First-principles data

Task: estimate the r²SCAN result for a Ge dangling bond backed by two Si and one Ge near the interface of SiO2 on relaxed Si0.75Ge0.25(001) (1.4 Å into the Si0.75Ge0.25 from interface 1, total charge 0, reaction: Ge• + H2 → Ge-H + H) (remark: one path at one site in one model; the same calculation in HSE06 missed its lab check).
Answer: reaction energy at infinite separation of reactants and products 1.59 eV

Q: What does r²SCAN give for a Ge dangling bond (backed by two Ge and one O) near the interface of Al2O3 on Ge(001) (0.9 Å into the Ge from interface 1, the upper (001) face of Ge against Al2O3, total charge 0, reaction: Ge• + HF → Ge-F + H) (remark: one path at one site in one model; not checked against measurements)?
A: The reaction energy at infinite separation of reactants and products is 0.90 eV.

Q: What does HISS give for a Si dangling bond (backed by two Ge and one Si) near the interface of HfO2/SiO2 on Si0.75Ge0.25(001) strained to Si (0.6 Å into the Si0.75Ge0.25 from interface 4, the lower (001) face of Si0.75Ge0.25 against SiO2, total charge 0, reaction: Si• + H2 → Si-H + H) (remark: one path at one site in one model; an end point may not be fully relaxed; the same calculation in HSE06 missed its lab check)?
A: The reaction energy at infinite separation of reactants and products is 1.13 eV.

Q: What does r²SCAN give for a silicon dangling bond backed by two Si and one Ge near the interface of SiO2 on Si0.5Ge0.5(001) biaxially strained to Si (0.8 Å into the Si0.5Ge0.5 from interface 2, total charge 0, reaction: Si• + HCl → Si-Cl + H) (remark: one path at one site in one model; not checked against measurements)?
A: The reaction energy at infinite separation of reactants and products is 1.15 eV.

Task: estimate the HISS result for a threefold-coordinated Ga atom with one dangling bond and three N neighbours, near the interface between HfO2 and GaN(0001) (0.7 Å into the GaN from interface 1, the Ga face, (0001), of GaN against HfO2, total charge 0, reaction: Ga• + H2 → Ga-H + H) (remark: one path at one site in one model; not checked against measurements).
Answer: reaction energy at infinite separation of reactants and products 0.94 eV

Task: estimate the HSE result for a Si dangling bond (backed by three Si, a centre of the Pb family) near the interface of interface model 4 of SiO2 on Si(001) (1.3 Å into the Si from interface 1, total charge 0, reaction: Si• + H2 → Si-H + H) (remark: one path at one site in one model; this method missed its lab check).
Answer: reaction energy at infinite separation of reactants and products 1.10 eV

Task: estimate the HSE result for a threefold-coordinated Si atom with one dangling bond and three Si neighbours, near the interface between Al2O3 and Si(001) (0.5 Å into the Si from interface 2, the lower (001) face of Si against Al2O3, total charge 0, reaction: Si• + HCl → Si-Cl + H) (remark: one path at one site in one model; an end point may not be fully relaxed; not checked against measurements).
Answer: reaction energy at infinite separation of reactants and products 0.51 eV

Task: estimate the r²SCAN result for dangling bond on a silicon atom with two Si and one O nearest neighbors, in the vicinity of the interface of the Si(001)/SiO2/Al2O3 stack (0.5 Å into the Si from interface 1, the upper (001) face of Si against SiO2, total charge 0, reaction: Si• + H2 → Si-H + H) (remark: one path at one site in one model; the same calculation in HSE06 missed its lab check).
Answer: reaction energy at infinite separation of reactants and products 1.02 eV

Q: What does HSE give for an Ga3≡N• dangling bond near the Si3N4/polar GaN interfaces (0.8 Å into the GaN from interface 2, the N face, (000-1), of GaN against Si3N4, total charge 0, reaction: N• + H2 → N-H + H) (remark: one path at one site in one model; not checked against measurements)?
A: The reaction energy at infinite separation of reactants and products is -0.32 eV.

Task: estimate the HISS result for dangling bond on a silicon atom with two Si and one O nearest neighbors, in the vicinity of the interface of the Si(001)/SiO2/Hf0.5Zr0.5O2 stack (0.5 Å into the Si from interface 4, the lower (001) face of Si against SiO2, total charge 0, reaction: Si• + H2 → Si-H + H) (remark: one path at one site in one model; the same calculation in HSE06 missed its lab check).
Answer: reaction energy at infinite separation of reactants and products 0.82 eV